Computed values

HSE06 gives the O interstitial at the SiO2/Si0.5Ge0.5(001) interface (Si0.5Ge0.5 strained to Si) (0.3 Å into the amorphous SiO2 from interface 1, bonded to 2 Si at charge 0, bonded to 2 Si at charge -2) (remark: one site in one model; one charge is only metastable; its rebonding leaves an atom further out short of a bond; this method missed its lab check; includes rebonding) a Franck–Condon (vertical) charge transition level, -1 → 0, above the Si0.5Ge0.5 valence band edge of -0.23 eV, a relaxation energy after the vertical transition from charge -1 to 0 of 3.59 eV and a mass-weighted displacement ΔQ between charge states 0 and -1 of 17.0 amu^½ Å.